{"formula": "cubic AlSb", "sg": "F-43m, cubic", "case": "point defect H(i), q = -1, defect density 1×10²⁰ cm⁻³, without phonon-carrier scattering", "xc": "r2SCAN + T-matrix and Boltzmann transport", "remark": "this method missed its lab check on dopants that give free carriers; the defect's scattering is probably a little low", "mean phonon-defect scattering rate τ⁻¹ at a frequency of 0.5 THz [ns⁻¹]": 0.046, "mean phonon-defect scattering rate τ⁻¹ at a frequency of 1 THz [ns⁻¹]": 0.91, "mean phonon-defect scattering rate τ⁻¹ at a frequency of 1.5 THz [ns⁻¹]": 19, "mean phonon-defect scattering rate τ⁻¹ at a frequency of 2 THz [ns⁻¹]": 51, "mean phonon-defect scattering rate τ⁻¹ at a frequency of 3 THz [ns⁻¹]": 55}
{"formula": "hexagonal SiC", "sg": "P6_3mc, hexagonal", "case": "1/3[2-1-10](0001) slip, 4H, shuffle-set plane", "xc": "LDA on r2SCAN geometries", "remark": "not checked against measurements", "unstable stacking fault energy γ_usf with in-plane relaxation also allowed [mJ/m²]": 3722}
{"formula": "amorphous InGaO_x (In/Ga = 1/1)", "case": "O atom (bonded to 2 In and 1 Ga; 2.85 Å from the defect) at an O vacancy (charge 0; the missing O was bonded to 2 In and 1 Ga; nearest metals Ga at 1.7 Å, In at 1.9 Å, In at 2.0 Å, Ga at 3.7 Å and In at 3.7 Å)", "xc": "LAK on r2SCAN geometries", "remark": "such values missed their lab check; a learned potential made the glass; the structure isn't a minimum in HSE06", "C_Q (e²qQ/h) of ¹⁷O [MHz]": 5.09}
{"formula": "CpH adsorbed on Si-terminated MnP-type RhSi(011) (axes b < a < c)", "xc": "detailed balance with unit sticking on r2SCAN+rVV10//rev-vdW-DF2", "remark": "the same calculation in rev-vdW-DF2 missed its lab check on binding energies", "lg(k_des/s⁻¹) at T = 200 °C": -2.1, "lg(k_des/s⁻¹) at T = 300 °C": 1.4, "lg(k_des/s⁻¹) at T = 400 °C": 3.9}
{"formula": "gas-phase reaction MoF6 + H2O → MoF5(OH) + HF", "xc": "r2SCAN-D4//PBE0-D3(BJ)", "remark": "not checked against measurements; the barrier from the reactants' complex may be much higher", "ΔH^‡ at 298 K for one step, referenced to isolated reactants [kJ/mol]": 48.1}
{"formula": "I-covered Al(111) at a coverage of 4.8 I atoms/nm², starting from the clean surface", "case": "reaction HI(g) → I(surface) + 1/2 H2(g), surface unit cell of 0.83 nm²", "xc": "r2SCAN+rVV10", "remark": "this method missed its lab check", "average ΔE of reaction over the coverage range from zero to the present coverage [eV]": -1.41}
{"formula": "amorphous InZnO_x (In/Zn = 1/3)", "case": "In atom (bonded to 6 O; 3.31 Å from the defect) at interstitial H (charge -1; as H on metal; nearest metals Zn at 1.6 Å, Zn at 1.7 Å, Zn at 2.6 Å, Zn at 2.6 Å and Zn at 2.8 Å)", "xc": "LAK on r2SCAN geometries", "remark": "such values missed their lab check, which had only other elements; a learned potential made the glass; usually not the lowest form at this charge; includes a lasting rearrangement of the glass", "¹¹⁵In nuclear quadrupole coupling constant (C_Q) [MHz]": 139}
{"formula": "one added water molecule (whole or as two hydroxyls) in amorphous In-Ga-Zn oxide (In:Ga:Zn = 2:3:1)", "case": "mean over sites beside voids, Fermi level at the conduction band minimum, against water vapour", "xc": "HISS", "remark": "a learned potential made the glass; not checked against measurements, and a related check on crystals missed; without dispersion", "formation energy (charge 0, as two hydroxyls) [eV]": -0.93, "formation energy (charge 0, as a whole molecule) [eV]": -0.28}